## reaction MoHCp(CO)3* → MoH(cyclo[CCHCHCHCH])(CO)3* + H* on Mo(110) precovered with 1.7 (Cp) per nm², surface cell area 1.75 nm²
rev-vdW-DF2 results
remark: this method missed its lab check on clean surfaces' barriers; the barrier may be too high, as the path starts above the reactants' lowest state
energy of the transition state relative to the gas-phase reactant: -3.80 eV

## the reaction (CH3)2NNH2* → N(CH3)2* + NH2* on Ru(0001) precovered with 0.6 cymene per nm², 1.59 nm² cell, cymene: p-cymene
rev-vdW-DF2 results
remark: this method missed its lab check on clean surfaces' barriers; any barrier to entering the layer is left out
energy of the transition state relative to the gas-phase reactant: -1.18 eV